Task: estimate the PET-OMAD-S (machine-learned potential) result for SnPbCs2I6 in P4/m (-1% biaxial strain in the (001) plane).
Answer: volume per atom 45.2 A^3/atom